Computed values

We ran ωB97X-D3(BJ) on the product complex of the gas-phase protolysis WH2Cp2 + CH3SH → WH2(CH3S)Cp + CpH (singlet) and found that its distance between the W and C atoms whose bond is broken in the reaction is 2.22 Å, its MBO(W–C) for the bond broken during the reaction is 2.41, its distance between the H and S atoms whose bond is broken in the reaction is 4.22 Å, its MBO(H–S) for the bond broken during the reaction is 0.00, its tungsten–sulfur distance for the bond that the reaction forms is 2.46 Å and its W-S Mayer bond order (bond formed by the reaction) is 1.02.